First-principles data

Ga2NP (P3m1), -3.6% biaxial strain in the (0001) plane, other dimensions held; PBEsol; average nearest-neighbour interatomic distance: 2.025 Å; min. P–1NN distance: 2.212 Å; largest P–ligand distance in the first coordination shell: 2.316 Å
NbFe₃Li₃O₈ (R-3m), under uniaxial strain of +1.5% in the [0001] direction, other dimensions fixed; PBE; average nearest-neighbour interatomic distance: 2.063 Å; min. Nb–1NN distance: 1.996 Å; largest Nb–ligand distance in the first coordination shell: 1.996 Å